a mean-field microkinetic model on optB88-vdW//rev-vdW-DF2 (worse than guessing on published processes) predicts that thermal ALD of CoSi on Co/Si-terminated CoSi(100) using CoCl₂, Si₂Cl₆ and H₂ in sequence (doses: 10 Pa for 2 s then 100 Pa for 10 s then 100 Pa for 10 s, with 5 s purges) (remark: this model missed its lab check; growth from the precursor alone may be false; some by-products' volatility is assumed; self-limited growth; the amount may depend on the film's assumed reach) has a net Co growth per cycle at 300 °C of 23 atoms/nm², a net Si growth per cycle at 300 °C of 24 atoms/nm², a net Co growth per cycle at 400 °C of 20 atoms/nm² and a net Si growth per cycle at 400 °C of 20 atoms/nm².
RPBE//r2SCAN+rVV10 predicts that the reaction Sc* + F* + CH3OH(g) → Sc(OCH3)* + HF(g) at a top Sc atom (originally bonded to 5 F) on ScF3(100) at its fivefold site (1.62 nm² cell) (remark: not checked against measurements) has an energy of reaction for ligand uptake of 0.67 eV.
transition-state theory on r2SCAN+rVV10 gives the reaction MoO2Cl2 → MoOCl2* + O* at a full inhibitor layer of methanethiol (bound by MeSH → CH3S* + ½ H2; 7.8 per nm²) on clean Mo(110) (1.54 nm² surface unit cell, gas-phase pressure of 10 Pa) (remark: not checked against measurements; from a constrained structure, not a true saddle; the top may be a constrained point on the way into the layer; with estimated vibrations) a log k_b (base 10, backward reaction, s⁻¹) at 400 °C of 2.3.
HSE06 hybrid DFT gives the Ruᵢ defect in m-hafnium oxide (charge +1, spin 1/2, about Ci symmetry, nucleus: O with 4 Hf at 2.13 to 2.28 Å, 3.37 Å from the atom with the most spin, mean of 2 alike) a smallest-magnitude principal value of the ¹⁷O hyperfine tensor of -0.70 MHz, a ¹⁷O principal hyperfine coupling constant (middle by magnitude) of -0.74 MHz, a largest-magnitude principal value of the ¹⁷O hyperfine tensor of -2.71 MHz and a core contribution to the ¹⁷O Fermi contact term of 0.33 MHz.
r2SCAN+rVV10 gives Zn_6 cluster on the clean α-Al₂O₃(0001) surface (not reacted with the substrate) (remark: this method missed its lab check; the flat form isn't level) an energy of the heaped or upright form less the flat-lying form of 0.78 eV.
r2SCAN meta-GGA gives the (Cu_Zn + Hᵢ) complex in B4 zinc oxide (charge 0, Cs symmetry, local vibrational mode: the 3rd highest of 4, a bend or wag of H across its bond to O) a fraction of the mode's kinetic energy localized on the defect's H atom of 0.89, a fraction of the mode's kinetic energy on one O atom 0.99 Å from the defect H atom of 0.08 and an inclination to the c axis of the motion of the hydrogen atom in the defect of 25 °.
HSE06 on r2SCAN+rVV10 geometries gives polar orthorhombic (Pca21) HfO2 with Gd on 6.25% of the cation sites and compensating vacancies on 1.56% of the O sites ((111) film at +1% biaxial strain, one quasi-random Hf30Gd2O63 cell) (remark: not checked against measurements; 4f levels left out) a theoretical E_gap (counting any defect levels) of 4.95 eV.
DFT (PBEsol) gives hexagonal ZrCo₃B₂ (P6/mmm, hexagonal) (remark: not checked against measurements; the lattice has imaginary phonons at 295 K in one or more functionals) an a-axis ρ₀λ figure of merit in the constant-mean-free-path approximation of 23.1 ×10⁻¹⁶ Ω m², a ρ₀λ product along c (constant mean free path approximation) of 4.52 ×10⁻¹⁶ Ω m² and a direction-averaged ρ₀λ product (constant mean free path approximation) of 9.75 ×10⁻¹⁶ Ω m².